At the r²SCAN level, the (100) surface plane of Y2MgCu2 intermetallic [No. 127] (top layer Y, then Cu) shows a work function of 3.3 eV.
According to r²SCAN, the (0001) surface plane of silicon hexaboride [No. 166] (top layer 3 B, then 3 B) has a work function of 5.1 eV.
According to r²SCAN, the (0001) surface plane of Fe2Al intermetallic [No. 164] (top layer Fe, then Fe) has a work function of 4.0 eV.
According to r²SCAN, the (0001) surface plane of GdNi4B (gadolinium nickel boride) [No. 191] (top layer 3 Ni, then GdB2) has a work function of 4.9 eV.
At the r²SCAN level, the (103) surface plane of Mn3Ge5 (manganese germanide) [No. 118] (top layer a half layer of Ge, then Ge and Ge) shows a work function of 4.6 eV.
According to r²SCAN+rVV10, the (01-12) surface of La8GeAs3Se4 [R-3m] (ending in La4GeAsSe2 over La4As2Se2) has a work function of 2.9 eV.
According to r²SCAN, the (10-11) surface plane of Y2Rh3Ge (yttrium rhodium germanide) [No. 166] (top layer Rh, then Y) has a work function of 3.5 eV.
According to r²SCAN, the (110) surface of Co4Ni [I4/m] (ending in Ni over Co) has a work function of 4.4 eV.